Crystal; Space group; System; Functional; Remark; Result
Au; Fm-3m; substitutional Al impurity; r²SCAN + defect scattering theory; -; residual resistivity per atomic percent in the dilute limit 1.84 μΩ cm per at.%
pristine NiSi(010) in the Pnma setting with b as the smallest lattice parameter; -; "surface Si atom (bonded to 4 Ni and Si, and to F of the adsorbate; 0.1 Å above the adsorbate-free surface's top heavy atom) beside reacted CF2 (split into CF (on Ni and Si) and F (on Si)), areal coverage of 0.89 per square nanometer"; PBEsol ΔSCF on r²SCAN+rVV10 geometries; "its lab check passed, but had no case like this; the thin slab distorts; the surface is metastable, as it has a lower form; other products may be lower"; "Si 2p3/2 binding energy (referenced to the Fermi level, calibrated to one measured line) 100.11 eV; Si 2p3/2 CLS relative to the substrate component 0.34 eV"
gas-phase reaction HfCl3(NHEt) → HfHCl3 + HN=CHMe; -; -; r²SCAN-D4//PBE0-D3(BJ); not checked against measurements; ΔrH(298 K) 226.1 kJ mol⁻¹
gas-phase reaction Si(NEt2)(OMe)3 → Si(NHEt)(OMe)3 + C2H4; -; -; transition-state theory on ωB97M(2)//PBE0-D3(BJ); not checked against measurements; "log10 k∞ (s⁻¹) at 200 °C -19.0; log10 k∞ (s⁻¹) at 300 °C -13.4; log10 k∞ (s⁻¹) at 400 °C -9.4"
alpha-quartz SiO2; -; S incorporated on the O sublattice next to the O self-interstitial, q = 0; r²SCAN; "such values missed their lab check; the frozen core may make Si's shifts 10 to 20% too large"; "Si 2p initial-state CLS (binding-energy scale, perfect-crystal reference) of one atom at a distance of 2.1 Å from the defect centre -0.15 eV; Si 2p initial-state CLS (binding-energy scale, perfect-crystal reference) of one atom at a distance of 2.7 Å from the defect centre -0.17 eV; initial-state Si 2p core-level binding-energy shift relative to the perfect crystal (single atom 3.5 Å from the defect center, lower value of the 2 inequivalent sites at that distance) -0.08 eV; initial-state Si 2p core-level shift (CLS, binding-energy scale) from pristine bulk for one atom in the shell 3.5 Å from the defect center, higher in value of the shell's 2 site classes 0.03 eV"
Chevrel-phase YMo6Se8; -; crystal structure from r2SCAN; HSE06 + Boltzmann transport with a constant mean free path; "the same calculation in r2SCAN missed its lab check; the mean Hall coefficient's sign depends on the scattering that is assumed; so anisotropic that a polycrystal's value can lie far from the mean"; "Hall carrier density at 295 K from the absolute value of the average Hall coefficient 1.58 ×10²² cm⁻³; Hall mobility per nm of mean free path at 295 K 0.766 cm2/V·s"
Ta(NH2)Cl2* → TaCl2* + NH2* on the N-terminated ε-TaN(10-11) surface; -; -; optB88-vdW//rev-vdW-DF2; this method puts whole depositions too far uphill; ΔE_rxn (species adsorbed separately) -0.33 eV
a-InGaZnO4 at a low density of 5.53 g/cm³; -; Ga atom (bonded to 4 O at 1.81 to 1.88 Å), pristine structure from quench run 6; LAK on r²SCAN geometries; "such values missed their lab check; a learned potential made the glass; the sign means little, as η is near 1"; ⁷¹Ga C_Q 7.5 MHz
free pair of neutral technetium and rhodium atoms; -; lowest-lying state found, measured from the free-atom dissociation limit; scalar-relativistic r²SCAN; "not checked against measurements; r2SCAN's free Tc atom has a configuration that isn't the lowest in CCSD(T)"; "energy relative to the separated atoms at R = 1 Å 185.9 eV; energy relative to the separated atoms at R = 1.1 Å 111.2 eV; energy relative to the separated atoms at R = 1.2 Å 65.99 eV; energy relative to the separated atoms at R = 1.3 Å 38.34 eV; energy relative to the separated atoms at R = 1.4 Å 21.36 eV; energy relative to the separated atoms at R = 1.5 Å 11.12 eV"
amorphous In-Ga-Zn oxide (In:Ga:Zn = 4:2:3); -; "Zn atom (bonded to 5 O; to 4 O without the defect; 3.96 Å from the defect) at an O vacancy holding one H (charge +1; as H on metal; the missing O was bonded to 1 In, 1 Ga and 1 Zn; nearest metals Ga at 1.9 Å, Zn at 2.3 Å, In at 2.6 Å, Zn at 3.0 Å and In at 3.5 Å)"; r²SCAN; "not checked against measurements; a learned potential made the glass; without the cell's charged background, about 0.2 eV higher per unit of positive charge; with the core hole its sign may differ"; "Zn 1s XPS binding energy shift (initial-state approximation) referenced to the mean of all Zn sites in the defect-free film -0.22 eV; initial-state Zn 1s core-level binding energy shift relative to the same atom in the defect-free structure 0.03 eV"
CH2NH2 on tetragonal WSi2(112) with Si termination; -; -; r²SCAN+rVV10//rev-vdW-DF2; the same calculation in rev-vdW-DF2 missed its lab check; energy of formation from CH4(g), NH3(g) and H2(g) 0.33 eV
zinc-blende AlAs; F-43m; H interstitial defect, charge -1, C2v symmetry, local vibrational mode: the 2nd highest of 4; r²SCAN; the cell may be too small; "H→D isotope shift of the defect's harmonic vibrational frequency -294.8 1/cm; harmonic isotopic frequency ratio ω_H/ω_D (D substituted for the H atom of the defect) 1.403"